Computed values

Task: estimate the HSE06 result for Bi on Al's site in zinc-blende AlAs (F-43m).
Answer: r_min(Bi–As), charge state q = +2 2.68 Å, distance of the Bi atom from the lattice site, charge +2 0.11 Å, r_min(Bi–As), charge state q = +1 2.71 Å, distance of the Bi atom from the lattice site, charge +1 0.03 Å, r_min(Bi–As), charge state q = 0 2.73 Å and distance of the Bi atom from the lattice site, charge 0 0.18 Å